Simulation summary

With r²SCAN+rVV10, we obtain for a Cl atom (bonded to Ta; Cl-Ta 2.32 Å; one of 2 alike) of intact adsorbed TaCl5 on surface-hydroxylated m-HfO₂(1̄11) (2.3 OH_t and 2.3 OH_br per nm²) (adsorption density 0.76 nm⁻²) (remark: a bond of the surface opens) a z − z(top heavy atom of the adsorbate-free surface) of 1.6 Å. With r²SCAN+rVV10, we obtain for an F atom (bonded to Mo; F-Mo 1.80 Å) of intact adsorbed MoF6 on F/a-Al₂O₃ at 7.2 F atoms nm⁻² (adsorption density 0.90 nm⁻²) (remark: one small patch, and a learned potential made the glass; the surface is metastable, as it has a lower form; at best metastable, as a reacted form is lower) a z − z(top heavy atom of the adsorbate-free surface) of 2.8 Å. With r²SCAN+rVV10, we obtain for a Co atom (in C5H5Co; bonded to 5 C, and to 2 Si and 2 Ti of the surface) of reacted CoCp(CO)2 (split into C5H5Co (on Si and Ti), CO (on Ti) and CO (on Si and Ti)) on bare C54-TiSi2(001) (coverage 0.64 per nm²) (remark: the thin slab distorts; the surface is metastable, as it has a lower form; other products may be lower) a z − z(top heavy atom of the adsorbate-free surface) of 1.6 Å. Calculations on an F atom (bonded to Ta; F-Ta 1.87 Å; one of 4 alike) of intact adsorbed TaF5 on hydroxylated α-cristobalite SiO₂(101) (single silanols, 4.9 OH/nm²) (adsorption density 0.61 nm⁻²) with r²SCAN+rVV10 yield a z − z(top heavy atom of the adsorbate-free surface) of 1.9 Å.